Simulation summary

Q: What does PBEsol give for TaNbNi2Al4 (Cm) (+0.75% biaxial strain in the (001) plane)?
A: The longest center-to-vertex distance in the Ni coordination polyhedron is 2.889 angstrom and the strain perpendicular to the (001) plane is -0.997 %.

Task: estimate the r²SCAN+rVV10 result for Mn₂Fe₂PtNi₅ (P4mm) (+1% uniaxial strain along [001]).
Answer: density of states within about 0.2 eV of the Fermi energy 0.749 states/eV per atom, spin polarisation near the Fermi level -61.30 % and maximum local spin moment 3.657 Bohr magnetons